HSE06 gives the (Mn_Ga–Ca_Ga) defect complex in GaN (lowest-energy structure taken separately for each charge) (remark: not checked against measurements) a formation energy relative to the unstrained crystal at -1.5% hydrostatic volume strain, charge +1, Fermi energy at the valence band edge of 171 meV, a formation energy relative to the unstrained crystal at +1.5% hydrostatic volume strain, charge +1, Fermi energy at the valence band edge of -170 meV, a strain-induced shift in formation energy under -2% in-plane biaxial strain on (001), q = +1, EF = E_VBM of 431 meV, a strain-induced shift in formation energy under +2% in-plane biaxial strain on (001), q = +1, EF = E_VBM of -357 meV, a strain-induced shift in formation energy for the lowest-energy defect orientation, uniaxial stress along [100], -1% strain, q = +1, EF = E_VBM of 100 meV and a strain-induced shift in formation energy for the lowest-energy defect orientation, uniaxial stress along [100], +1% strain, q = +1, EF = E_VBM of -52 meV. HSE06 predicts that the (Zn_Al–Ge_Al) defect complex in sapphire (Al2O3) (lowest-energy structure taken separately for each charge) (remark: the supercell may bias an open shell's anisotropy; not checked against measurements) has a formation energy relative to the unstrained crystal at -1.5% hydrostatic volume strain, charge +1, Fermi energy at the valence band edge of 145 meV, a formation energy relative to the unstrained crystal at +1.5% hydrostatic volume strain, charge +1, Fermi energy at the valence band edge of -141 meV, a strain-induced shift in formation energy under -2% in-plane biaxial strain on (001), q = +1, EF = E_VBM of 366 meV, a strain-induced shift in formation energy under +2% in-plane biaxial strain on (001), q = +1, EF = E_VBM of -162 meV, a strain-induced shift in formation energy for the lowest-energy defect orientation, uniaxial stress along [100], -1% strain, q = +1, EF = E_VBM of 45 meV and a strain-induced shift in formation energy for the lowest-energy defect orientation, uniaxial stress along [100], +1% strain, q = +1, EF = E_VBM of -51 meV. HSE06 gives Ca on Ga's site next to Ge on Ga's site in beta-Ga2O3 in C2/m (in its lowest form at each charge) (remark: the supercell may bias an open shell's anisotropy; not checked against measurements) a formation energy relative to the unstrained crystal at -1.5% hydrostatic volume strain, charge +1, Fermi energy at the valence band edge of 204 meV, a formation energy relative to the unstrained crystal at +1.5% hydrostatic volume strain, charge +1, Fermi energy at the valence band edge of -210 meV, a strain-induced shift in formation energy under -2% in-plane biaxial strain on (001), q = +1, EF = E_VBM of 403 meV, a strain-induced shift in formation energy under +2% in-plane biaxial strain on (001), q = +1, EF = E_VBM of -353 meV, a formation energy change ΔE_form at the VBM for defect charge +1 (uniaxial stress ∥ [100], -1% strain) of 50 meV and a formation energy change ΔE_form at the VBM for defect charge +1 (uniaxial stress ∥ [100], +1% strain) of -48 meV. HSE06 gives the (Sn_C–B_C) defect complex in diamond (C) (lowest-energy structure taken separately for each charge) a hydrostatic strain-induced shift in formation energy for charge state q = 0 at ΔV/V = -1.5% of 770 meV, a hydrostatic strain-induced shift in formation energy for charge state q = 0 at ΔV/V = +1.5% of -753 meV, a change in defect formation energy at -2% biaxial strain in the (001) plane, most favorable orientation, charge state 0 of 1796 meV, a change in defect formation energy at +2% biaxial strain in the (001) plane, most favorable orientation, charge state 0 of -1774 meV, a formation energy at -1% strain under [110] uniaxial stress relative to the unstrained crystal, charge state 0, energetically most favourable orientation of 393 meV and a formation energy at +1% strain under [110] uniaxial stress relative to the unstrained crystal, charge state 0, energetically most favourable orientation of -484 meV. HSE06 gives the (F_i–La_Zr) defect complex in monoclinic ZrO2 in No. 14 (lowest-energy structure taken separately for each charge) (remark: not checked against measurements) a formation energy relative to the unstrained crystal at -1.5% hydrostatic volume strain, charge -2, Fermi energy at the valence band edge of 309 meV, a formation energy relative to the unstrained crystal at +1.5% hydrostatic volume strain, charge -2, Fermi energy at the valence band edge of -269 meV, a strain-induced shift in formation energy under +2% in-plane biaxial strain on (001), q = -2, EF = E_VBM of -478 meV, a formation energy change ΔE_form at the VBM for defect charge -2 (uniaxial stress ∥ [100], -1% strain) of 108 meV and a formation energy change ΔE_form at the VBM for defect charge -2 (uniaxial stress ∥ [100], +1% strain) of -104 meV. HSE06 gives the (V_Si–P_Si) defect complex in 4H-SiC in No. 186 (lowest-energy structure taken separately for each charge) (remark: not checked against measurements) a formation energy relative to the unstrained crystal at -1.5% hydrostatic volume strain, charge -1, Fermi energy at the valence band edge of 3 meV, a formation energy relative to the unstrained crystal at +1.5% hydrostatic volume strain, charge -1, Fermi energy at the valence band edge of -18 meV, a strain-induced shift in formation energy under -2% in-plane biaxial strain on (001), q = -1, EF = E_VBM of -155 meV, a strain-induced shift in formation energy under +2% in-plane biaxial strain on (001), q = -1, EF = E_VBM of -201 meV, a strain-induced shift in formation energy for the lowest-energy defect orientation, uniaxial stress along [100], -1% strain, q = -1, EF = E_VBM of -85 meV and a strain-induced shift in formation energy for the lowest-energy defect orientation, uniaxial stress along [100], +1% strain, q = -1, EF = E_VBM of -57 meV. HSE06 predicts that the (Hf_La–Ge_La) defect complex in hexagonal La2O3 in No. 164 (lowest-energy structure taken separately for each charge) (remark: not checked against measurements) has a formation energy relative to the unstrained crystal at -1.5% hydrostatic volume strain, charge +2, Fermi energy at the valence band edge of -55 meV, a formation energy relative to the unstrained crystal at +1.5% hydrostatic volume strain, charge +2, Fermi energy at the valence band edge of 27 meV, a strain-induced shift in formation energy under -2% in-plane biaxial strain on (001), q = +2, EF = E_VBM of -723 meV, a strain-induced shift in formation energy under +2% in-plane biaxial strain on (001), q = +2, EF = E_VBM of 683 meV, a strain-induced shift in formation energy for the lowest-energy defect orientation, uniaxial stress along [100], -1% strain, q = +2, EF = E_VBM of 3 meV and a strain-induced shift in formation energy for the lowest-energy defect orientation, uniaxial stress along [100], +1% strain, q = +2, EF = E_VBM of 78 meV. HSE06 predicts that the (C_N–Al_Si) defect complex in beta-Si3N4 (lowest-energy structure taken separately for each charge) (remark: the supercell may bias an open shell's anisotropy; not checked against measurements) has a formation energy relative to the unstrained crystal at -1.5% hydrostatic volume strain, charge +1, Fermi energy at the valence band edge of 134 meV, a formation energy relative to the unstrained crystal at +1.5% hydrostatic volume strain, charge +1, Fermi energy at the valence band edge of -142 meV, a strain-induced shift in formation energy under -2% in-plane biaxial strain on (001), q = +1, EF = E_VBM of 551 meV, a strain-induced shift in formation energy under +2% in-plane biaxial strain on (001), q = +1, EF = E_VBM of -685 meV, a strain-induced shift in formation energy for the lowest-energy defect orientation, uniaxial stress along [100], -1% strain, q = +1, EF = E_VBM of 44 meV and a strain-induced shift in formation energy for the lowest-energy defect orientation, uniaxial stress along [100], +1% strain, q = +1, EF = E_VBM of -136 meV. HSE06 gives the (Ga_As–C_As) defect complex in GaAs (lowest-energy structure taken separately for each charge) (remark: the spin is unsure) a hydrostatic strain-induced shift in formation energy for charge state q = 0 at ΔV/V = -1.5% of -125 meV, a hydrostatic strain-induced shift in formation energy for charge state q = 0 at ΔV/V = +1.5% of 112 meV, a change in defect formation energy at -2% biaxial strain in the (001) plane, most favorable orientation, charge state 0 of -367 meV, a change in defect formation energy at +2% biaxial strain in the (001) plane, most favorable orientation, charge state 0 of 58 meV, a formation energy at -1% strain under [110] uniaxial stress relative to the unstrained crystal, charge state 0, energetically most favourable orientation of -93 meV and a formation energy at +1% strain under [110] uniaxial stress relative to the unstrained crystal, charge state 0, energetically most favourable orientation of 4 meV. HSE06 predicts that the (Y_Hf–La_Hf) defect complex in polar orthorhombic HfO2 in No. 29 (lowest-energy structure taken separately for each charge) (remark: not checked against measurements) has a hydrostatic strain-induced shift in formation energy for charge state q = 0 at ΔV/V = -1.5% of 425 meV, a hydrostatic strain-induced shift in formation energy for charge state q = 0 at ΔV/V = +1.5% of -417 meV, an E_form(ε_biax = -2%) − E_form(ε_biax = 0), (001) plane, q = 0 of 684 meV, an E_form(ε_biax = +2%) − E_form(ε_biax = 0), (001) plane, q = 0 of -649 meV, a ΔE^f (q = 0, σ ∥ [100], ε = -1%) of 108 meV and a ΔE^f (q = 0, σ ∥ [100], ε = +1%) of -108 meV. PBEsol gives the point defect Cu_Zr in rock-salt ZrN (remark: not checked against measurements) a change in defect formation energy at -1.5% volumetric strain under hydrostatic deformation of -38 meV, a change in defect formation energy at +1.5% volumetric strain under hydrostatic deformation of 28 meV, a ΔEf at -2% biaxial strain in the (001) plane of -161 meV, a ΔEf at +2% biaxial strain in the (001) plane of -7 meV, a ΔE^f (σ ∥ [100], ε = -1%) of -29 meV and a ΔE^f (σ ∥ [100], ε = +1%) of 4 meV. HSE06 predicts that the (Mg_Al–C_N) defect complex in AlN (lowest-energy structure taken separately for each charge) (remark: the pair may not be bound; not checked against measurements) has a formation energy relative to the unstrained crystal at -1.5% hydrostatic volume strain, charge -2, Fermi energy at the valence band edge of 190 meV, a formation energy relative to the unstrained crystal at +1.5% hydrostatic volume strain, charge -2, Fermi energy at the valence band edge of -190 meV, a strain-induced shift in formation energy under -2% in-plane biaxial strain on (001), q = -2, EF = E_VBM of 879 meV, a strain-induced shift in formation energy under +2% in-plane biaxial strain on (001), q = -2, EF = E_VBM of -950 meV, a strain-induced shift in formation energy for the lowest-energy defect orientation, uniaxial stress along [100], -1% strain, q = -2, EF = E_VBM of 169 meV and a strain-induced shift in formation energy for the lowest-energy defect orientation, uniaxial stress along [100], +1% strain, q = -2, EF = E_VBM of -172 meV. HSE06 predicts that the (Na_i–Mg_Si) defect complex in quartz (SiO2) in No. 154 (lowest-energy structure taken separately for each charge) (remark: not checked against measurements) has a formation energy relative to the unstrained crystal at -1.5% hydrostatic volume strain, charge -1, Fermi energy at the valence band edge of 107 meV, a formation energy relative to the unstrained crystal at +1.5% hydrostatic volume strain, charge -1, Fermi energy at the valence band edge of -104 meV, a strain-induced shift in formation energy under +2% in-plane biaxial strain on (001), q = -1, EF = E_VBM of -347 meV, a strain-induced shift in formation energy for the lowest-energy defect orientation, uniaxial stress along [100], -1% strain, q = -1, EF = E_VBM of 45 meV and a strain-induced shift in formation energy for the lowest-energy defect orientation, uniaxial stress along [100], +1% strain, q = -1, EF = E_VBM of -145 meV. HSE06 gives the (Si_In–Si_In) defect complex in bixbyite In2O3 (lowest-energy structure taken separately for each charge) (remark: not checked against measurements) a formation energy relative to the unstrained crystal at -1.5% hydrostatic volume strain, charge +2, Fermi energy at the valence band edge of -290 meV, a formation energy relative to the unstrained crystal at +1.5% hydrostatic volume strain, charge +2, Fermi energy at the valence band edge of 262 meV, a strain-induced change in formation energy of the defect in charge state +2 with the Fermi level at the valence band maximum, most favourable orientation, (001) biaxial strain of -2% of -569 meV, a strain-induced change in formation energy of the defect in charge state +2 with the Fermi level at the valence band maximum, most favourable orientation, (001) biaxial strain of +2% of 153 meV, a strain-induced shift in formation energy for the lowest-energy defect orientation, uniaxial stress along [110], -1% strain, q = +2, EF = E_VBM of -120 meV and a strain-induced shift in formation energy for the lowest-energy defect orientation, uniaxial stress along [110], +1% strain, q = +2, EF = E_VBM of -33 meV. HSE06 gives Cl on O's site next to Na on Cu's site in Cu2O in Pn-3m (in its lowest form at each charge) (remark: not checked against measurements) a formation energy relative to the unstrained crystal at -1.5% hydrostatic volume strain, charge +1, Fermi energy at the valence band edge of 295 meV, a formation energy relative to the unstrained crystal at +1.5% hydrostatic volume strain, charge +1, Fermi energy at the valence band edge of -290 meV, a strain-induced change in formation energy of the defect in charge state +1 with the Fermi level at the valence band maximum, most favourable orientation, (001) biaxial strain of -2% of 158 meV, a strain-induced change in formation energy of the defect in charge state +1 with the Fermi level at the valence band maximum, most favourable orientation, (001) biaxial strain of +2% of -31 meV, a strain-induced shift in formation energy for the lowest-energy defect orientation, uniaxial stress along [110], -1% strain, q = +1, EF = E_VBM of 31 meV and a strain-induced shift in formation energy for the lowest-energy defect orientation, uniaxial stress along [110], +1% strain, q = +1, EF = E_VBM of -14 meV. HSE06 predicts that the (Si_Y–Ca_Y) defect complex in cubic Y2O3 in No. 206 (lowest-energy structure taken separately for each charge) (remark: the supercell may bias an open shell's anisotropy; not checked against measurements) has a formation energy relative to the unstrained crystal at -1.5% hydrostatic volume strain, charge +1, Fermi energy at the valence band edge of -120 meV, a formation energy relative to the unstrained crystal at +1.5% hydrostatic volume strain, charge +1, Fermi energy at the valence band edge of 101 meV, a strain-induced change in formation energy of the defect in charge state +1 with the Fermi level at the valence band maximum, most favourable orientation, (001) biaxial strain of -2% of -255 meV, a strain-induced change in formation energy of the defect in charge state +1 with the Fermi level at the valence band maximum, most favourable orientation, (001) biaxial strain of +2% of 81 meV, a strain-induced shift in formation energy for the lowest-energy defect orientation, uniaxial stress along [110], -1% strain, q = +1, EF = E_VBM of -64 meV and a strain-induced shift in formation energy for the lowest-energy defect orientation, uniaxial stress along [110], +1% strain, q = +1, EF = E_VBM of 10 meV. HSE06 gives the point defect Ca_Sn in cassiterite (SnO2) (lowest-energy structure taken separately for each charge) (remark: the supercell may bias an open shell's anisotropy; not checked against measurements) a formation energy relative to the unstrained crystal at -1.5% hydrostatic volume strain, charge -1, Fermi energy at the valence band edge of 244 meV, a formation energy relative to the unstrained crystal at +1.5% hydrostatic volume strain, charge -1, Fermi energy at the valence band edge of -242 meV, a strain-induced shift in formation energy under -2% in-plane biaxial strain on (001), q = -1, EF = E_VBM of 406 meV, a strain-induced shift in formation energy under +2% in-plane biaxial strain on (001), q = -1, EF = E_VBM of -375 meV, a formation energy change ΔE_form at the VBM for defect charge -1 (uniaxial stress ∥ [100], -1% strain) of 40 meV and a formation energy change ΔE_form at the VBM for defect charge -1 (uniaxial stress ∥ [100], +1% strain) of -41 meV. HSE06 gives the (V_As–Be_Ga) defect complex in CuAu-I ordered InGaAs2 (alloy with ordered site occupancies, energetically preferred defect structure taken separately for each charge) (remark: a charge isn't stable at this strain; not checked against measurements) a formation energy relative to the unstrained crystal at -1.5% hydrostatic volume strain, charge +2, Fermi energy at the valence band edge of 72 meV, a strain-induced shift in formation energy under -2% in-plane biaxial strain on (001), q = +2, EF = E_VBM of 220 meV and a ΔE_form (-1% strain, uniaxial stress ∥ [100] of tetragonal cell, q = +2, EF at VBM, most stable orientation) of 94 meV. HSE06 gives the (V_O–N_O) defect complex in hafnon (HfSiO4) (lowest-energy structure taken separately for each charge) (remark: not checked against measurements) a formation energy relative to the unstrained crystal at -1.5% hydrostatic volume strain, charge -1, Fermi energy at the valence band edge of -19 meV, a formation energy relative to the unstrained crystal at +1.5% hydrostatic volume strain, charge -1, Fermi energy at the valence band edge of 4 meV, a strain-induced shift in formation energy under -2% in-plane biaxial strain on (001), q = -1, EF = E_VBM of -34 meV, a strain-induced shift in formation energy under +2% in-plane biaxial strain on (001), q = -1, EF = E_VBM of -61 meV, a strain-induced shift in formation energy for the lowest-energy defect orientation, uniaxial stress along [100], -1% strain, q = -1, EF = E_VBM of -12 meV and a strain-induced shift in formation energy for the lowest-energy defect orientation, uniaxial stress along [100], +1% strain, q = -1, EF = E_VBM of -14 meV. HSE06 gives the (H_i–Be_Ga) defect complex in GaSb (lowest-energy structure taken separately for each charge) (remark: not checked against measurements) a hydrostatic strain-induced shift in formation energy for charge state q = 0 at ΔV/V = -1.5% of -11 meV, a hydrostatic strain-induced shift in formation energy for charge state q = 0 at ΔV/V = +1.5% of 10 meV, a change in defect formation energy at -2% biaxial strain in the (001) plane, most favorable orientation, charge state 0 of -26 meV, a change in defect formation energy at +2% biaxial strain in the (001) plane, most favorable orientation, charge state 0 of 11 meV, a formation energy at -1% strain under [110] uniaxial stress relative to the unstrained crystal, charge state 0, energetically most favourable orientation of -12 meV and a formation energy at +1% strain under [110] uniaxial stress relative to the unstrained crystal, charge state 0, energetically most favourable orientation of -5 meV. HSE06 predicts that the (V_O–W_Hf) defect complex in HfZrO4 in No. 7 (alloy with ordered site occupancies, energetically preferred defect structure taken separately for each charge) (remark: not checked against measurements) has a formation energy relative to the unstrained crystal at -1.5% hydrostatic volume strain, charge +4, Fermi energy at the valence band edge of 16 meV, a formation energy relative to the unstrained crystal at +1.5% hydrostatic volume strain, charge +4, Fermi energy at the valence band edge of -45 meV, a strain-induced shift in formation energy under -2% in-plane biaxial strain on (001), q = +4, EF = E_VBM of 180 meV, a strain-induced shift in formation energy under +2% in-plane biaxial strain on (001), q = +4, EF = E_VBM of -310 meV, a formation energy change ΔE_form at the VBM for defect charge +4 (uniaxial stress ∥ [100], -1% strain) of 100 meV and a formation energy change ΔE_form at the VBM for defect charge +4 (uniaxial stress ∥ [100], +1% strain) of -113 meV. HSE06 predicts that the point defect Ru_In in InP (lowest-energy structure taken separately for each charge) has a hydrostatic strain-induced shift in formation energy for charge state q = 0 at ΔV/V = -1.5% of -115 meV, a hydrostatic strain-induced shift in formation energy for charge state q = 0 at ΔV/V = +1.5% of 111 meV, a change in defect formation energy at -2% biaxial strain in the (001) plane, most favorable orientation, charge state 0 of -230 meV, a change in defect formation energy at +2% biaxial strain in the (001) plane, most favorable orientation, charge state 0 of 71 meV, a formation energy at -1% strain under [110] uniaxial stress relative to the unstrained crystal, charge state 0, energetically most favourable orientation of -48 meV and a formation energy at +1% strain under [110] uniaxial stress relative to the unstrained crystal, charge state 0, energetically most favourable orientation of -13 meV. HSE06 gives the point defect Ge_B in c-BAs (lowest-energy structure taken separately for each charge) (remark: not checked against measurements) a formation energy relative to the unstrained crystal at -1.5% hydrostatic volume strain, charge +1, Fermi energy at the valence band edge of 224 meV, a formation energy relative to the unstrained crystal at +1.5% hydrostatic volume strain, charge +1, Fermi energy at the valence band edge of -217 meV, a strain-induced shift in formation energy under -2% in-plane biaxial strain on (001), q = +1, EF = E_VBM of 568 meV, a strain-induced shift in formation energy under +2% in-plane biaxial strain on (001), q = +1, EF = E_VBM of -245 meV, a formation energy change ΔE_form at the VBM for defect charge +1 (uniaxial stress ∥ [110], -1% strain) of 181 meV and a formation energy change ΔE_form at the VBM for defect charge +1 (uniaxial stress ∥ [110], +1% strain) of -62 meV. HSE06 gives the point defect Al_Zn in ZnSe (lowest-energy structure taken separately for each charge) (remark: not checked against measurements) a formation energy relative to the unstrained crystal at -1.5% hydrostatic volume strain, charge +1, Fermi energy at the valence band edge of 18 meV, a formation energy relative to the unstrained crystal at +1.5% hydrostatic volume strain, charge +1, Fermi energy at the valence band edge of -17 meV, a strain-induced shift in formation energy under -2% in-plane biaxial strain on (001), q = +1, EF = E_VBM of 80 meV, a strain-induced shift in formation energy under +2% in-plane biaxial strain on (001), q = +1, EF = E_VBM of 78 meV, a formation energy change ΔE_form at the VBM for defect charge +1 (uniaxial stress ∥ [110], -1% strain) of 50 meV and a formation energy change ΔE_form at the VBM for defect charge +1 (uniaxial stress ∥ [110], +1% strain) of 20 meV. HSE06 gives the point defect Sn_Zn in zinc-blende ZnS (lowest-energy structure taken separately for each charge) (remark: not checked against measurements) a formation energy relative to the unstrained crystal at -1.5% hydrostatic volume strain, charge +2, Fermi energy at the valence band edge of 136 meV, a formation energy relative to the unstrained crystal at +1.5% hydrostatic volume strain, charge +2, Fermi energy at the valence band edge of -132 meV, a strain-induced shift in formation energy under -2% in-plane biaxial strain on (001), q = +2, EF = E_VBM of 258 meV, a strain-induced shift in formation energy under +2% in-plane biaxial strain on (001), q = +2, EF = E_VBM of 40 meV, a formation energy change ΔE_form at the VBM for defect charge +2 (uniaxial stress ∥ [110], -1% strain) of 121 meV and a formation energy change ΔE_form at the VBM for defect charge +2 (uniaxial stress ∥ [110], +1% strain) of 13 meV. HSE06 gives Be on B's site next to Mg on B's site in BN in F-43m (in its lowest form at each charge) (remark: not checked against measurements) a hydrostatic strain-induced shift in formation energy for charge state q = 0 at ΔV/V = -1.5% of 465 meV, a hydrostatic strain-induced shift in formation energy for charge state q = 0 at ΔV/V = +1.5% of -459 meV, a change in defect formation energy at -2% biaxial strain in the (001) plane, most favorable orientation, charge state 0 of 764 meV, a change in defect formation energy at +2% biaxial strain in the (001) plane, most favorable orientation, charge state 0 of -1094 meV, a formation energy at -1% strain under [110] uniaxial stress relative to the unstrained crystal, charge state 0, energetically most favourable orientation of 161 meV and a formation energy at +1% strain under [110] uniaxial stress relative to the unstrained crystal, charge state 0, energetically most favourable orientation of -284 meV. HSE06 gives B on Be's site next to a vacancy of Be in wurtzite BeO in P63mc (in its lowest form at each charge) (remark: not checked against measurements) a formation energy relative to the unstrained crystal at -1.5% hydrostatic volume strain, charge +1, Fermi energy at the valence band edge of -7 meV, a formation energy relative to the unstrained crystal at +1.5% hydrostatic volume strain, charge +1, Fermi energy at the valence band edge of -4 meV, a strain-induced shift in formation energy under -2% in-plane biaxial strain on (001), q = +1, EF = E_VBM of -17 meV, a strain-induced shift in formation energy under +2% in-plane biaxial strain on (001), q = +1, EF = E_VBM of 47 meV, a strain-induced shift in formation energy for the lowest-energy defect orientation, uniaxial stress along [100], -1% strain, q = +1, EF = E_VBM of -30 meV and a strain-induced shift in formation energy for the lowest-energy defect orientation, uniaxial stress along [100], +1% strain, q = +1, EF = E_VBM of -13 meV. HSE06 gives vanadium on the Ga site in GaP (lowest-energy structure taken separately for each charge) (remark: not checked against measurements) a hydrostatic strain-induced shift in formation energy for charge state q = 0 at ΔV/V = -1.5% of 19 meV, a hydrostatic strain-induced shift in formation energy for charge state q = 0 at ΔV/V = +1.5% of -18 meV, a change in defect formation energy at -2% biaxial strain in the (001) plane, most favorable orientation, charge state 0 of 16 meV, a change in defect formation energy at +2% biaxial strain in the (001) plane, most favorable orientation, charge state 0 of -36 meV, a formation energy at -1% strain under [110] uniaxial stress relative to the unstrained crystal, charge state 0, energetically most favourable orientation of 5 meV and a formation energy at +1% strain under [110] uniaxial stress relative to the unstrained crystal, charge state 0, energetically most favourable orientation of -8 meV. HSE06 gives the (S_Ge–In_Ge) defect complex in Ge (lowest-energy structure taken separately for each charge) a formation energy relative to the unstrained crystal at -1.5% hydrostatic volume strain, charge -1, Fermi energy at the valence band edge of 81 meV and a strain-induced change in formation energy of the defect in charge state -1 with the Fermi level at the valence band maximum, most favourable orientation, (001) biaxial strain of -2% of -94 meV. HSE06 gives the (H_i–La_Zr) defect complex in zircon (ZrSiO4) (lowest-energy structure taken separately for each charge) (remark: not checked against measurements) a hydrostatic strain-induced shift in formation energy for charge state q = 0 at ΔV/V = -1.5% of 405 meV, a hydrostatic strain-induced shift in formation energy for charge state q = 0 at ΔV/V = +1.5% of -397 meV, an E_form(ε_biax = -2%) − E_form(ε_biax = 0), (001) plane, q = 0 of 801 meV, an E_form(ε_biax = +2%) − E_form(ε_biax = 0), (001) plane, q = 0 of -709 meV, a formation energy at -1% strain under [100] uniaxial stress relative to the unstrained crystal, charge state 0, energetically most favourable orientation of 150 meV and a formation energy at +1% strain under [100] uniaxial stress relative to the unstrained crystal, charge state 0, energetically most favourable orientation of -214 meV. HSE06 gives the (Ti_Mg–N_O) defect complex in MgO (lowest-energy structure taken separately for each charge) (remark: not checked against measurements) a formation energy relative to the unstrained crystal at -1.5% hydrostatic volume strain, charge +1, Fermi energy at the valence band edge of 41 meV, a formation energy relative to the unstrained crystal at +1.5% hydrostatic volume strain, charge +1, Fermi energy at the valence band edge of -38 meV, a strain-induced change in formation energy of the defect in charge state +1 with the Fermi level at the valence band maximum, most favourable orientation, (001) biaxial strain of -2% of 129 meV, a strain-induced change in formation energy of the defect in charge state +1 with the Fermi level at the valence band maximum, most favourable orientation, (001) biaxial strain of +2% of -39 meV, a strain-induced shift in formation energy for the lowest-energy defect orientation, uniaxial stress along [110], -1% strain, q = +1, EF = E_VBM of 50 meV and a strain-induced shift in formation energy for the lowest-energy defect orientation, uniaxial stress along [110], +1% strain, q = +1, EF = E_VBM of 29 meV.